Calculated properties

According to PBEsol, Mn substituting for Sc in delafossite ScCuO2 (R-3m) (1 in 13) has a calculated E_LUMO − E_HOMO of 0.000 eV.
According to PBEsol, a neutral yttrium vacancy defect in Ca3Y3AgS8 (R-3m, No. 166) (cell size N_atoms = 30) has a calculated E_LUMO − E_HOMO of 0.043 eV.